reaction of RhCl(CO)$_2$ with Si$_2$Cl$_6$ to form Rh(SiCl$_3$)(CO)$_2$ and SiCl$_4$ in the gas phase; CCSD(T)//ωB97X-D3(BJ) (remark: not checked against measurements); enthalpy of reaction at 298 K: -84.8 kJ mol⁻¹
gas-phase reaction H2O + cyclo[OSiH2OSiH2] → HOSiH2OSiH2OH, second reactant: a molecular model of a siloxane ring of two Si; surface modeled: silica; ωB97M-V//ωB97X-D3(BJ) (remark: not checked against measurements); enthalpy of reaction at 298 K: -123.1 kJ mol⁻¹; molar Gibbs energy change on reaction at 100 °C and a pressure of 1 bar: -82.8 kJ mol⁻¹; molar Gibbs energy change on reaction at 200 °C and a pressure of 1 bar: -71.2 kJ mol⁻¹; molar Gibbs energy change on reaction at 300 °C and a pressure of 1 bar: -59.7 kJ mol⁻¹; molar Gibbs energy change on reaction at 400 °C and a pressure of 1 bar: -48.3 kJ mol⁻¹
gas-phase reaction SiH3(NEt2) + NH3 → SiH3(NH2) + HNEt2; CCSD(T)//PBE0-D3(BJ) (remark: not checked against measurements); reaction enthalpy at 298 K: -1.7 kJ mol⁻¹
gas-phase reaction SiH3OCH(CH2N(CH3)2)(CH3) → CH3N(CH2)CH3 + SiH3OCHCH3; ωB97M(2)//PBE0-D3(BJ) (remark: not checked against measurements); reaction enthalpy at 298 K: 339.7 kJ mol⁻¹
gas-phase reaction Al(CH2CHCH2)(CH3)2 → Al(CH2CHCH)(CH3) + CH4; r2SCAN-D4//PBE0-D3(BJ) (remark: not checked against measurements); reaction enthalpy at 298 K: 98.9 kJ mol⁻¹
gas-phase reaction Al(CH3)Br2 → Al(CH3)Br + Br; CCSD(T)//PBE0-D3(BJ) (remark: not checked against measurements); reaction enthalpy at 298 K: 425.6 kJ mol⁻¹
gas-phase reaction CH2CCO → CH2C + CO; PBE0-D3(BJ) (remark: not checked against measurements); reaction enthalpy at 298 K: 226.8 kJ mol⁻¹; reaction entropy at 298 K and 1 bar: 147 J/(mol K)
gas-phase abstraction MoH2Cp2 + CH3 → MoHCp2 + CH4; PBE0-D3(BJ)//ωB97X-D3(BJ) (remark: the same calculation in ωB97M-V missed its lab check on transition metals' reaction enthalpies); enthalpy of reaction at 298 K: -155.0 kJ mol⁻¹
gas-phase reaction Al(N(CH3)2)2(CH3O) → AlH(N(CH3)2)2 + HCHO; optB88-vdW//PBE0-D3(BJ) (remark: not checked against measurements); reaction enthalpy at 298 K: 195.8 kJ mol⁻¹
gas-phase oxidative addition Ru(cymene) + HCl → RuH(cymene)Cl, cymene: p-cymene; PBE0-D3(BJ)//ωB97X-D3(BJ) (ωB97X-V for some structures) (remark: the same calculation in ωB97M-V missed its lab check on transition metals' reaction enthalpies); enthalpy of reaction at 298 K: -242.5 kJ mol⁻¹
the gas-phase reaction CH3CH2CHCH2 → CH2CHCH2 + CH3; r2SCAN+rVV10//PBE0-D3(BJ); reaction enthalpy at 298 K: 273.7 kJ mol⁻¹
the gas-phase reaction MoH2(EtCp)2 → Mo(EtCp)2 + H2; RPBE//PBE0-D3(BJ) (remark: not checked against measurements); reaction enthalpy at 298 K: 92.6 kJ mol⁻¹